Calculated properties

ZnHOF in R3m, input structure in space group R3m by RPA@r2SCAN → energy of formation -1.80 eV per atom
yttrium manganese silicide (YMnSi) in P4/nmm by optB88-vdW → energy of formation -0.57 eV per atom
YLuSbTe in C2/m by optB88-vdW (remark: doubtful: it includes the strain energy of another functional's geometry) → energy of formation -1.23 eV per atom
ZrAuGa₂ intermetallic in P4/mmm by OFR2 → energy of formation -0.55 eV per atom
Ba₂LaLuPd₄P₄ in C2/m by r2SCAN-L (remark: doubtful: it includes the strain energy of another functional's geometry) → energy of formation -1.16 eV per atom
Ti₃RhMnCo intermetallic in I4/mmm by DFT (PBEsol) → energy of formation -0.55 eV per atom
magnesium scandium zirconium oxide (MgSc₂ZrO) in P4/mmm by mBEEF → energy of formation -1.23 eV per atom
ZnP2Te in R3m by r2SCAN+D3(BJ) → energy of formation 0.05 eV per atom
Ca2SnGeSe4 in P2/m by r2SCAN meta-GGA → energy of formation -1.23 eV per atom
PtAuAg2 in R3m by AM05 (remark: doubtful: it includes the strain energy of another functional's geometry) → energy of formation -0.02 eV per atom
Hf₃C₂P in P-3m1 by RPA@r2SCAN → energy of formation -1.14 eV per atom
titanium tungsten nitride (Ti₂W₂N₃) in I4/mmm by r2SCAN+SOC → energy of formation -1.08 eV per atom
Si5C3Ge2 in I-4m2 by DFT-LDA (remark: doubtful: it includes the strain energy of another functional's geometry) → energy of formation 0.18 eV per atom
SrCu intermetallic in R-3m by DFT (PBEsol) → energy of formation -0.07 eV per atom
rubidium potassium gold phosphide (RbKAuP) in Ama2 by DFT-LDA → energy of formation -0.50 eV per atom
NbWGe₂Si₂ in C2/m by r2SCAN meta-GGA → energy of formation -0.19 eV per atom
scandium hafnium niobium germanide (Sc₂HfNbGe₂) in P-4m2 by LDA+SOC (remark: doubtful: it includes the strain energy of another functional's geometry) → energy of formation -0.69 eV per atom
titanium niobium carbide (Ti₂Nb₂C₃) in I4/mmm by LAK (remark: doubtful: it includes the strain energy of another functional's geometry) → energy of formation -0.72 eV per atom
In₃Ga₃Sb₄As₂ in P3m1 by HSE06 hybrid DFT (remark: doubtful: it includes the strain energy of another functional's geometry) → energy of formation -0.23 eV per atom
PtNi2Al3 in P4/mmm by MS2 → energy of formation -0.75 eV per atom
CrCo₂Zn intermetallic in Fm-3m by DFT (PBEsol) → energy of formation 0.07 eV per atom
KGaGeSe₃S in P1 by PBEsol+D3(BJ) → energy of formation -0.69 eV per atom
Ta₅Hg intermetallic in P4/mmm by TPSS → energy of formation 0.21 eV per atom
PtPd2Si2 in P4/mbm by OFR2 (remark: doubtful: it includes the strain energy of another functional's geometry) → energy of formation -0.49 eV per atom
ordered ZnS₀.₇₅Te₀.₂₅ in P-4m2 by DFT-LDA (remark: doubtful: it includes the strain energy of another functional's geometry) → energy of formation -0.72 eV per atom
hafnium tin selenide (Hf₅SnSe₁₂) in F222 by AM05 (remark: doubtful: it includes the strain energy of another functional's geometry) → energy of formation -1.11 eV per atom
ZrMo₂CN₂ in I4mm by r2SCAN meta-GGA → energy of formation -0.67 eV per atom
MoIr₂Al intermetallic in P4/mmm by HSE06 hybrid DFT → energy of formation -0.74 eV per atom
ordered AlP₀.₂Sb₀.₈ in I-4 by LAK → energy of formation -0.32 eV per atom
SrPtCuZn intermetallic in R3m by MACE-MPA-0 (machine-learned potential) → energy of formation -0.50 eV per atom
cubic CaZrF6 in Fm-3m by DFT-LDA → energy of formation -4.05 eV per atom
yttrium tantalum antimonide (YTaSb) in P4/nmm by DFT (PBEsol) → energy of formation -0.62 eV per atom